At the transition-state theory on optB88-vdW//r2SCAN+rVV10 level, the reaction [C2H3O2]* + Ru(chd)(CO)3 → [C2H3O2]Ru(chd)(CO)2* + CO (Ru(chd)(CO)3 = tricarbonyl(1,3-cyclohexadiene)ruthenium) at a full inhibitor layer of acetic acid (bound by AcOH → C2H3O2* + ½ H2; 6.7 per nm²) on bare Cu(111) (1.48 nm² cell, gas at 10 Pa) (remark: not checked against measurements; an unconfirmed saddle; with estimated vibrations) shows a common logarithm of the net per-site reaction rate in s⁻¹ at 150 °C, competition from other reactions ignored of -18.3, a common logarithm of the net per-site reaction rate in s⁻¹ at 250 °C, competition from other reactions ignored of -14.9 and a common logarithm of the net per-site reaction rate in s⁻¹ at 350 °C, competition from other reactions ignored of -12.5.
According to transition-state theory on optB88-vdW//r2SCAN+rVV10, the reaction O-H* + NiCp2 → O-Ni(C5H5)* + CpH (NiCp2 = bis(cyclopentadienyl)nickel) at a full inhibitor layer of (dimethylamino)trimethylsilane (bound by SiMe3(NMe2) + H* → SiC3H9* + C2H7N; 2.8 per nm²), less one molecule per cell, on amorphous SiO2 with 4.1 OH/nm² (1.45 nm² cell, gas at 10 Pa) (remark: not checked against measurements; one patch of a glass that a learned potential made; the slab has a lower form; with estimated vibrations) has a common logarithm of the net per-site reaction rate in s⁻¹ at 150 °C, competition from other reactions ignored of -4.7, a common logarithm of the net per-site reaction rate in s⁻¹ at 250 °C, competition from other reactions ignored of -3.9 and a common logarithm of the net per-site reaction rate in s⁻¹ at 350 °C, competition from other reactions ignored of -3.3.
At the transition-state theory on optB88-vdW//r2SCAN+rVV10 level, the reaction Ru(tmm)(CO)3 → Ru(tmm)(CO)2* + CO* (Ru(tmm)(CO)3 = tricarbonyl(trimethylenemethane)ruthenium) at a full inhibitor layer of FC6H4NH2 (bound by FC6H4NH2 → C6H5NF* + ½ H2; 2.5 per nm²), less one molecule per cell, on clean (0001) surface of ruthenium (1.57 nm² cell, gas at 10 Pa) (remark: not checked against measurements; from a constrained structure, not a true saddle; the top may be a constrained point on the way into the layer; with estimated vibrations) shows a common logarithm of the net per-site reaction rate in s⁻¹ at 150 °C, competition from other reactions ignored of 1.6, a common logarithm of the net per-site reaction rate in s⁻¹ at 250 °C, competition from other reactions ignored of 1.1 and a common logarithm of the net per-site reaction rate in s⁻¹ at 350 °C, competition from other reactions ignored of 0.8.
According to transition-state theory on rev-vdW-DF2//r2SCAN+rVV10, the reaction N-H* + Ru(EtCp)2 → N-Ru(EtCp)* + EtCpH (Ru(EtCp)2 = bis(ethylcyclopentadienyl)ruthenium) at a full inhibitor layer of pinacolborane (bound by HBpin + H* → BC6H12O2* + H2; 1.7 per nm²) on non-crystalline Si3N4 with 4.3 surface NH2 and 4.3 surface NH per square nanometer (1.16 nm² cell, gas at 10 Pa) (remark: not checked against measurements; its edge-sharing tetrahedra may be unusually reactive; one patch of a glass that a learned potential made; the slab has a lower form; with estimated vibrations) has a common logarithm of the net per-site reaction rate in s⁻¹ at 150 °C, competition from other reactions ignored of -26.1, a common logarithm of the net per-site reaction rate in s⁻¹ at 250 °C, competition from other reactions ignored of -20.6 and a common logarithm of the net per-site reaction rate in s⁻¹ at 350 °C, competition from other reactions ignored of -17.3.
According to transition-state theory on r2SCAN+rVV10, the reaction C5H9O2* + H2 → tBuCOOH + H* at a full inhibitor layer of pivalic acid (bound by tBuCOOH → C5H9O2* + ½ H2; 3.9 per nm²) on clean TiN(100) (1.78 nm² cell, gas at 10 Pa) (remark: this method missed its lab check on layers' densities and losses; a higher saddle may lie on the way; the loss may only thin the layer; the reference surface relaxed to a lower form) has a common logarithm of the net per-site reaction rate in s⁻¹ at 150 °C, competition from other reactions ignored of -18.7, a common logarithm of the net per-site reaction rate in s⁻¹ at 250 °C, competition from other reactions ignored of -14.5, a common logarithm of the net per-site reaction rate in s⁻¹ at 350 °C, competition from other reactions ignored of -11.8 and a common logarithm of the net per-site reaction rate in s⁻¹ at 450 °C, competition from other reactions ignored of -9.8.
According to transition-state theory on optB88-vdW//r2SCAN+rVV10, the reaction Ru(C6H6)(chd·H)* + H2 → Ru(chd·H)(H2)* + C6H6 (with the co-reactant's H-H bond parted) on amorphous HfO2 with 6.7 OH per nm², carrying the product of O-H* + Ru(C6H6)(chd) → O-Ru(C6H6)(chd·H)* (1.19 nm² cell, gas at 10 Pa) (remark: not checked against measurements; a lower path may exist; a structure isn't fully relaxed; one patch of a glass that a learned potential made; the saddle may be that of another motion; with estimated vibrations) has a common logarithm of the net per-site reaction rate in s⁻¹ at 150 °C, competition from other reactions ignored of -11.7, a common logarithm of the net per-site reaction rate in s⁻¹ at 250 °C, competition from other reactions ignored of -8.8, a common logarithm of the net per-site reaction rate in s⁻¹ at 350 °C, competition from other reactions ignored of -6.9 and a common logarithm of the net per-site reaction rate in s⁻¹ at 450 °C, competition from other reactions ignored of -5.4.
According to transition-state theory on optB88-vdW//r2SCAN+rVV10, the reaction MoF6 → MoF6* (between the inhibitors) at a full inhibitor layer of ethanol (bound by EtOH → C2H5O* + ½ H2; 6.7 per nm²) on clean (110) surface of tungsten (1.48 nm² cell, gas at 10 Pa) (remark: not checked against measurements; from a constrained structure, not a true saddle; the adsorbed precursor is ionized, so this holds only at about one per cell; the product can fall back, so it assumes a further step that takes 1 s; the top may be a constrained point on the way into the layer; with estimated vibrations) has a common logarithm of the net per-site reaction rate in s⁻¹ at 250 °C, competition from other reactions ignored of -1.7, a common logarithm of the net per-site reaction rate in s⁻¹ at 400 °C, competition from other reactions ignored of -1.6 and a common logarithm of the net per-site reaction rate in s⁻¹ at 550 °C, competition from other reactions ignored of -2.6.
At the transition-state theory on r2SCAN+rVV10 level, the reaction Hf(NMe2)4 → C8H23HfN4* + H* (by C-H scission; Hf(NMe2)4 = tetrakis(dimethylamido)hafnium) on clean RuO2(110) (1.18 nm² cell, gas at 10 Pa) (remark: this method missed its lab check on sticking probabilities; r2SCAN+rVV10's magnetism here may be an artefact; the product can fall back, so it assumes a further step that takes 1 s; with estimated vibrations) shows a common logarithm of the net per-site reaction rate in s⁻¹ at 150 °C, competition from other reactions ignored of 0.8, a common logarithm of the net per-site reaction rate in s⁻¹ at 250 °C, competition from other reactions ignored of 0.6, a common logarithm of the net per-site reaction rate in s⁻¹ at 350 °C, competition from other reactions ignored of 0.5 and a common logarithm of the net per-site reaction rate in s⁻¹ at 450 °C, competition from other reactions ignored of 0.4.
According to transition-state theory on HSE06-D3(BJ)//r2SCAN+rVV10, the reaction Ru(CO)3(tmm·H)* + H2 → RuH(CO)3* + tmm·H2 on amorphous MoO3 with 4.1 OH per nm² (a model of molybdenum's native oxide), carrying the product of O-H* + Ru(tmm)(CO)3 → O-Ru(CO)3(tmm·H)* (1.46 nm² cell, gas at 10 Pa) (remark: not checked against measurements; one patch of a glass that a learned potential made) has a common logarithm of the net per-site reaction rate in s⁻¹ at 150 °C, competition from other reactions ignored of -10.7, a common logarithm of the net per-site reaction rate in s⁻¹ at 250 °C, competition from other reactions ignored of -8.1, a common logarithm of the net per-site reaction rate in s⁻¹ at 350 °C, competition from other reactions ignored of -6.4 and a common logarithm of the net per-site reaction rate in s⁻¹ at 450 °C, competition from other reactions ignored of -5.1.
According to transition-state theory on optB88-vdW//r2SCAN+rVV10, the reaction [C6H6N]* + Ru(EtCp)2 → EtCp* + [C6H6N]Ru(EtCp) (Ru(EtCp)2 = bis(ethylcyclopentadienyl)ruthenium) at a full inhibitor layer of aniline (bound by aniline + OH* → C6H6N* + H2O; 3.6 per nm²), less one molecule per cell, on model of the native oxide film on cobalt, wurtzite CoO(0001) with bridging OH at a surface density of 5.7 nm⁻² (1.40 nm² cell, gas at 10 Pa) (remark: not checked against measurements; from a constrained structure, not a true saddle; this method nearly closes the oxide's gap; with estimated vibrations) has a common logarithm of the net per-site reaction rate in s⁻¹ at 150 °C, competition from other reactions ignored of -27.3, a common logarithm of the net per-site reaction rate in s⁻¹ at 250 °C, competition from other reactions ignored of -20.7 and a common logarithm of the net per-site reaction rate in s⁻¹ at 350 °C, competition from other reactions ignored of -16.9.
According to transition-state theory on r2SCAN+rVV10, the reaction CoCp(CO)2 → Co(CO)2* + C5H5* (CoCp(CO)2 = dicarbonyl(cyclopentadienyl)cobalt) at a full inhibitor layer of (dimethylamino)trimethylsilane (bound by SiMe3(NMe2) → SiC5H14N* + ½ H2; 2.0 per nm²), less one molecule per cell, on clean (0001) surface of cobalt (1.47 nm² cell, gas at 10 Pa) (remark: not checked against measurements; from a constrained structure, not a true saddle; other bonds change too; the product can fall back, so it assumes a further step that takes 1 s; with estimated vibrations) has a common logarithm of the net per-site reaction rate in s⁻¹ at 150 °C, competition from other reactions ignored of -1.0, a common logarithm of the net per-site reaction rate in s⁻¹ at 250 °C, competition from other reactions ignored of -0.7 and a common logarithm of the net per-site reaction rate in s⁻¹ at 350 °C, competition from other reactions ignored of -0.5.